Pt2RhSc (P4/mmm, No. 123) by optB88-vdW (remark: without LO-TO splitting) -> top zone-centre optical mode 229 cm⁻¹
SnSiO4 (I41/a) by r²SCAN -> atomic volume 10 Å³/atom
AlCoLi2O4 (P2/m, No. 10) by GGA-PBEsol -> reciprocal of the direction-averaged inverse hole effective mass 3.374 m_0, Hill shear modulus 101.1 GPa, E_VRH 248.4 GPa, Poisson's ratio νH in the Hill approximation 0.228, longitudinal wave speed cL in a polycrystal 8.195 km s⁻¹
GeLi2RaSe4 (I-42m, No. 121), +1.6% biaxial strain in (001), no Poisson relaxation by LMBJ -> calculated minimum direct band gap 2.379 eV